r2SCAN+rVV10 with HSE06 band edges gives the Ca3BiN (110)/hexagonal CdSe (11-20) heterointerface a valence band step from CdSe to Ca3BiN of 1.87 eV and a conduction band step from CdSe to Ca3BiN of 1.12 eV.
r2SCAN+rVV10 with HSE06 band edges gives the TiO2 (112) [I41/amd]/KH (110) heterointerface a valence band step from KH to TiO2 of -2.19 eV and a conduction band step from KH to TiO2 of -3.10 eV.
r2SCAN+rVV10 with HSE06 band edges gives the K2S3 (100)/InP (110) heterointerface a valence band step from InP to K2S3 of -0.322 eV and a conduction band step from InP to K2S3 of 0.664 eV.
r2SCAN+rVV10 with HSE06 band edges predicts that P21 HfZrO4(001) [ferroelectric hafnia (100)] on Fd-3m ZnAl2S4(100) has a valence band step from ZnAl2S4 to HfZrO4 of -1.91 eV and a conduction band step from ZnAl2S4 to HfZrO4 of 0.395 eV.
r2SCAN+rVV10 with HSE06 band edges predicts that the GaO2H (100)/hexagonal MoTe2 (0001) heterointerface has a valence band step from MoTe2 to GaO2H of -3.53 eV and a conduction band step from MoTe2 to GaO2H of 0.782 eV.
r2SCAN+rVV10 with HSE06 band edges predicts that the KI (100)/ZnO (10-10) heterointerface has a valence band step from ZnO to KI of -0.245 eV and a conduction band step from ZnO to KI of 1.94 eV.
r2SCAN+rVV10 with HSE06 band edges predicts that the XeIF7 (001)/CaZnF4 (001) heterointerface has a valence band step from CaZnF4 to XeIF7 of -0.364 eV and a conduction band step from CaZnF4 to XeIF7 of -3.49 eV.
r2SCAN+rVV10 with HSE06 band edges predicts that Fm-3m KCl(110) on Fd-3m La2Zr2O7(110) has a valence band step from La2Zr2O7 to KCl of -0.717 eV and a conduction band step from La2Zr2O7 to KCl of 0.330 eV.
r2SCAN+rVV10 with HSE06 band edges predicts that R-3m Ba3P2O8(0001) on P63/mmc WSe2(0001) has a valence band step from WSe2 to Ba3P2O8 of -0.723 eV and a conduction band step from WSe2 to Ba3P2O8 of 4.92 eV.
r2SCAN+rVV10 with HSE06 band edges gives the SrIn2P2 (0001)/BaB2O4 (11-20) heterointerface a valence band step from BaB2O4 to SrIn2P2 of 4.17 eV and a conduction band step from BaB2O4 to SrIn2P2 of -1.55 eV.
r2SCAN+rVV10 with HSE06 band edges predicts that the SiC (110) [F-43m]/CuGaSe2 (110) heterointerface has a valence band step from CuGaSe2 to SiC of -1.15 eV and a conduction band step from CuGaSe2 to SiC of -0.287 eV.
r2SCAN+rVV10 with HSE06 band edges gives R-3m NaInS2(10-11) on Fd-3m Si(111), fit 3 a valence band step from Si to NaInS2 of -1.29 eV and a conduction band step from Si to NaInS2 of 0.398 eV.